Simulation summary

Zn2HgSe3 (Cc, no. 9) by r2SCAN+D4 → ρ_calc 6.43 g/cm^3, energy above the convex hull of competing phases 13 meV/atom